At the BEEF-vdW level, a neutral Al monovacancy (site 8 of 9) in trigonal Al9Cu2Pt4 [#156] (45-atom supercell) shows an electronic DOS in a window of about ±0.4 eV centered on the Fermi energy of 0.222 states/eV per atom. According to r²SCAN+SOC, orthorhombic NiIr3 [#47] has an electronic DOS in a window of about ±0.4 eV centered on the Fermi energy of 1.103 states/eV per atom. At the WC level, an As-on-Si substitution (site 2 of 3) in trigonal Ni2CoV3Si3 [#156] (1 in every 12 substituted) shows an electronic DOS in a window of about ±0.4 eV centered on the Fermi energy of 0.806 states/eV per atom, a spin polarization ratio near the Fermi energy of -2.39 %, a net spin magnetisation per cell of 7.552 μB and a maximum atom-resolved spin moment of 1.201 μB. According to mBEEF, triclinic Ni2Zr6Si5Ge [#1] (dopants far apart) has an electronic DOS in a window of about ±0.4 eV centered on the Fermi energy of 0.465 states/eV per atom. At the MS1 level, alpha′-InAg3 [#221] (remark: doubtful) shows an electronic DOS in a window of about ±0.4 eV centered on the Fermi energy of 0.309 states/eV per atom. At the N12 level, a neutral vanadium monovacancy in triclinic PVS4 [#2] (36-atom supercell) shows an electronic DOS in a window of about ±0.4 eV centered on the Fermi energy of 0.387 states/eV per atom. At the r²SCAN+SOC level, cubic Zn2TiHf [#225] shows an electronic DOS in a window of about ±0.4 eV centered on the Fermi energy of 0.534 states/eV per atom. At the HSE06 level, tetragonal Zn6PdCo [#123] shows an electronic DOS in a window of about ±0.4 eV centered on the Fermi energy of 0.337 states/eV per atom.